{"compound": "carbon at the coincidence-lattice interface of rhodium (111) with the nitrogen-terminated (111) face of TiN", "system": "interfacial solute density of one atom per 1.00 nm², 16:13 surface cells in coincidence at 13.9°, TiN side strained by -0.4% and -0.4%", "method": "RPBE", "remark": "not checked against measurements; an idealized interface, with no sites tried inside the TiN", "energy change on moving the solute from an interstitial site in bulk Rh to the most stable segregation site [eV]": -0.14}
{"compound": "NbOI2-type NbOBr2 monolayer", "system": "εxx = εyy = +1%, geometry optimized from a polar structure", "method": "PBEsol", "remark": "not checked against measurements", "lattice constant along the metal-oxygen chain axis [Å]": 3.902, "lattice constant along the halogen-bridged axis [Å]": 7.035, "vertical distance between the topmost and bottommost atoms [Å]": 4.15, "metal dimerization (long minus short metal-metal distance across the halogen bridges) [Å]": 0.993, "2D in-plane polarization Pin [pC/m]": 156, "cation effective charge over the full polar displacement [e]": 9.8}
{"compound": "NbAl3", "space_group": "No. 139", "system": "H_i defect, lowest-energy site, H coordinated by 1 Nb and 4 Al", "method": "r²SCAN", "minimum H-Nb distance [Å]": 1.84, "minimum H-Al distance [Å]": 2.01, "H offset from the nearest ideal Nb position [Å]": 1.84}
{"compound": "fluorinated bixbyite In2O3(111), with 10.1 F per nm²", "system": "surface In atom (bonded to 2 F and 4 O; 2.1 Å below the surface's top heavy atom; one of 7 alike)", "method": "HSE06 ΔSCF on r²SCAN+rVV10 geometries", "remark": "its lab check passed, but had no case like this; one of several forms of this termination; its calibration, in a metal, may not carry over", "EB(In 3d5/2) (E_vac = 0, calibrated to one experimental line) [eV]": 451.28}
{"compound": "isolated Y atom on substrate-free 1H-MoS2 single layer with a through-thickness S divacancy, one S atom missing from each face at the same lateral site", "method": "HSE06+rVV10 on r²SCAN+rVV10 geometries", "remark": "not checked against measurements", "activation energy for penetration of the sheet from the site where it lands [eV]": 4.44}
{"compound": "gas-phase dissociative ionization e⁻ + SiMe3(NHtBu) → SiMe3 + NHtBu⁺ (rearranged) + 2 e⁻", "method": "PBE0-D3(BJ)//ωB97X-D3(BJ)", "remark": "not checked against measurements", "0 K thermochemical threshold energy [eV]": 9.09}
{"compound": "gas-phase reaction B(OtBu)3 + H2S → B(OtBu)2(SH) + tBuOH", "method": "transition-state theory on ωB97M-V//PBE0-D3(BJ)", "remark": "not checked against measurements; the barrier from the reactants' complex may be much higher", "log10 k_eff (s⁻¹) per molecule at 100 Pa co-reactant pressure and 200 °C": -11.1, "log10 k_eff (s⁻¹) per molecule at 100 Pa co-reactant pressure and 300 °C": -8.8, "log10 k_eff (s⁻¹) per molecule at 100 Pa co-reactant pressure and 400 °C": -7.1}
{"compound": "2H-WSe2", "system": "vanadium replacing W, Δμi = 0 for all elements, relative to the elemental phases", "method": "rev-vdW-DF2 with HSE06 band edges", "remark": "not checked against measurements", "formation energy ΔEf with the Fermi level at the center of the bandgap [eV]": -0.73, "most stable charge state with the Fermi level at midgap [e]": -1}
{"compound": "GaN", "system": "V_N–Sc_Ga complex, spin-polarized, total moment 1 μB at charge state 0 and 2 μB at charge state -1", "method": "r²SCAN", "remark": "the spin is unsure; one charge would lose its carrier to a band; such values missed their lab check", "Franck–Condon energy EFC in final charge state 0, from the ground-state geometry of initial charge state -1 [eV]": 0.58, "SHR in charge state 0, from the geometry of charge state -1": 17, "effective phonon energy at charge 0, 0/-1 configuration coordinate [meV]": 28, "Franck–Condon energy EFC in final charge state -1, from the ground-state geometry of initial charge state 0 [eV]": 0.57, "SHR in charge state -1, from the geometry of charge state 0": 16, "effective phonon energy at charge -1, 0/-1 configuration coordinate [meV]": 29}
{"compound": "bare (111) face of copper", "system": "reaction Hf(NEtMe)4 → C12H31HfN4* + H* (by C-H scission; Hf(NEtMe)4 = tetrakis(ethylmethylamido)hafnium) at a full inhibitor layer of butanethiol (bound by BuSH → C4H9S* + ½ H2; 6.1 per nm²), less one molecule per cell,, 1.48 nm² supercell, gas pressure 10 Pa", "method": "transition-state theory on rev-vdW-DF2//r²SCAN+rVV10", "remark": "not checked against measurements; an unconfirmed saddle; with estimated vibrations", "Arrhenius activation energy at 250 °C, relative to the adsorbed state [eV]": 2.26, "log10 of the rate constant from the adsorbed state in s⁻¹ at 250 °C": -9.4, "base-10 logarithm of the reactive sticking coefficient, 250 °C": -25.4}
{"compound": "Ga-Zn-O in the amorphous phase (Ga:Zn at. ratio 1:2)", "system": "O atom (bonded to 2 Ga and 1 Zn at 1.81 to 1.99 Å) (the higher in coupling of 2 such), undefected host, quenched structure no. 1", "method": "r²SCAN with semicore states", "remark": "such values missed their lab check; a learned potential made the glass", "¹⁷O NMR quadrupolar coupling parameter C_Q [MHz]": 5.23}
{"compound": "CH3Br surface species on an WSi2(112) slab (tetragonal, Si-terminated)", "method": "rev-vdW-DF2", "remark": "this method missed its lab check on binding energies", "G_ads (harmonic), 10 Pa, 200 °C [eV]": 0.63, "G_ads (harmonic), 10 Pa, 300 °C [eV]": 0.83, "G_ads (harmonic), 10 Pa, 400 °C [eV]": 1.04}
{"compound": "amorphous InGaZnO4 with an areal OH density of 6.9 groups/nm²", "system": "reaction O-AlMeCl* + H2O → O-AlCl(OH)* + CH4 (co-reactant's ligand exchange; following O-H* + AlMe2Cl → O-AlMeCl* + CH4; the grafted Al is bonded to one O and one OH of the surface), 1.16 nm² slab cell", "method": "ωB97M-V//r²SCAN+rVV10", "remark": "not checked against measurements; one patch of a glass that a learned potential made", "E_ads of the unreacted molecule (negative = bound) [eV]": -0.91}
{"compound": "a vacancy of Pt in free-standing monolayer 1T-PtS2", "method": "dielectric-dependent range-separated hybrid r²SCAN", "stable charge state at midgap Fermi level [e]": 0.00, "maximum stable defect charge q_max [e]": 1, "q_min (stable charge states) [e]": -1}
{"compound": "3R-MoS2", "system": "Ge_S defect, 3a site, CN = 3 (Mo), d_avg = 2.40 Å", "method": "DD-RSH-CAM", "remark": "not converged with the cell's size", "acceptor ionization energy (0/−) [eV]": 0.16, "trap depth Ec − Et (0/−) [eV]": 1.22}
{"compound": "the gas-phase dissociation WCpH2⁺ → WH2 + Cp⁺", "method": "ωB97M-V//ωB97X-D3(BJ)", "remark": "not checked against measurements", "dissociation energy at 0 K [eV]": 5.78}